Calculated properties

| formula | case | functional | remark | s-like net spin within the atom's PAW radius [electrons] | α minus β p-electron population in the atom's PAW sphere [electrons] |
|---|---|---|---|---|---|
| amorphous InGaZnO4 cooled from the melt at 270 K/ps | O atom (neighbours Ga at 1.86 Å (which has 4 O), In at 2.14 Å (4 O), In at 2.14 Å (5 O); 2.61 Å from the defect) at an O vacancy (charge +1; the missing O was bonded to 2 In, 1 Ga and 1 Zn; nearest metals Ga at 1.9 Å, Zn at 2.0 Å, In at 2.2 Å, In at 2.3 Å and Ga at 3.7 Å) | HSE06 on r2SCAN geometries | a learned potential made the glass; it may ionize in a larger cell; this form is never the stable one in HSE06 | 0.016 | 0.019 |